Compound  Space group  System  Functional  Remark  Enthalpy of formation [eV/atom]  measured
Pb3SnSe4  R-3m, No. 166  -  LDA  doubtful: it includes the strain energy of another functional's geometry  -0.56  -
ordered Ga0.5Al0.5BP2  Amm2, No. 38  -  r²SCAN  -  -0.30  -
NbTiAl10  P312  -  HSE06  -  -0.22  -
Zr2NbCN  C2, No. 5  -  PBEsol  -  -1.08  -
Al3B3As4Sb2  P3m1  -  LDA  doubtful: it includes the strain energy of another functional's geometry  0.13  -
Mg4Cd2TeSe5  P1, No. 1  -  r²SCAN  -  -1.17  -
H2InI5  P1, No. 1  -  LDA  doubtful: it includes the strain energy of another functional's geometry  -0.55  -
Y5Co4Cu  P4/mmm  -  PET-OMat-S (machine-learned potential)  -  -0.16  -
tetradymite (Bi2Te2S)  R-3m, No. 166  -  rVV10  -  -0.34  -
ordered ZrTiGe0.5Si0.5  P4mm, No. 99  -  PBEsol  -  -0.83  -
LaYInCd  F-43m, No. 216  -  rev-vdW-DF2  -  -0.45  -
YPdGa2  R-3m, No. 166  -  PBEsol  -  -0.76  -
CoIn2Cu  P4/mmm, No. 123  -  LDA  not the ground state; doubtful: it includes the strain energy of another functional's geometry  0.09  -
BaPtCd3  I4mm  -  BLYP  -  -0.57  -
Au3Ag4  Immm, No. 71  -  PBEsol  -  -0.06  -
L12 titanium trialuminide  -  -  PBEsol  -  -0.38  TiAl3 (I4/mmm): formation enthalpy -35 kcal/mol, or -0.379 eV/atom (298 K)
La2RhZnC  P4/mmm, No. 123  -  HSE06  -  -0.44  -
CoAu5  Cmmm, No. 65  -  r2SCAN-L  not the ground state  0.10  -
Y2FeZnC  P4/mmm, No. 123  -  PET-OMat-S (machine-learned potential)  -  -0.38  -
Sr2ScBiO6  R-3, No. 148  -  r2SCAN+D3(BJ)-ATM  -  -2.72  -
Sn4ZrS9Te  P3m1, No. 156  -  HSE06+D3(BJ)  -  -0.79  -
TaNb3Ti2C3  P3m1  -  HSE06  doubtful: it includes the strain energy of another functional's geometry  -0.69  -
ordered Hf0.5Zr1.5Au  P4mm, No. 99  -  rev-vdW-DF2  doubtful: it includes the strain energy of another functional's geometry  -0.47  -
Ga2O3  Ia-3  -  SevenNet-l3i5 (machine-learned potential)  -  -1.82  Ga2O3 (C2/m): formation enthalpy -1089 kJ/mol (298.15 K)
Ti3Ru3IrRh2Al3  Imm2, No. 44  -  LAK  doubtful: it includes the strain energy of another functional's geometry  -1.09  -
CaAg2SiSe4  I-42m, No. 121  -  HSE06  -  -0.80  -
Cs2SF4Cl2  I4/m, No. 87  -  mBEEF  -  -1.88  -
B27 titanium monosilicide  -  -  r²SCAN  -  -0.80  formation enthalpy -39.2 kcal/mol (orthorhombic)
K2Ba2BiSb  P-4m2, No. 115  m/n superlattice, m = 1, n = 1  r2SCAN+D4  -  -0.91  -
Ga3AlAs2Bi2  P3m1  -  PBEsol  -  -0.08  -
Ca4Nb2Se9  P63/m  -  LDA  doubtful: it includes the strain energy of another functional's geometry  -1.26  -
RuPdAs  F-43m, No. 216  -  PBEsol  -  -0.20  -